Computed values

Within LAK on r2SCAN geometries, an O atom (bonded to 3 Ga; 3.24 Å from the defect) at interstitial H (charge -1; as a hydroxyl; nearest metals Zn at 2.3 Å, Ga at 2.3 Å, Ga at 2.4 Å, Ga at 2.7 Å and Ga at 3.0 Å) in non-crystalline Ga-Zn oxide of metal composition Ga:Zn = 5:1 (remark: such values missed their lab check; a learned potential made the glass; metals trap two of the electrons; includes a lasting rearrangement of the glass) is found to have a C_Q (e²qQ/h) of ¹⁷O of 3.93 MHz.